Computed values

Compound	Case	Theory	Remark	¹⁷O quadrupole coupling C_Q (eQV_zz/h) [MHz]
low-density a-InGaZnO4 model with ρ = 5.24 g·cm⁻³	O atom (bonded to 2 In and 1 Ga at 1.83 to 2.15 Å), pristine structure from quench run 1	r2SCAN with semicore states	such values missed their lab check; a learned potential made the glass	5.04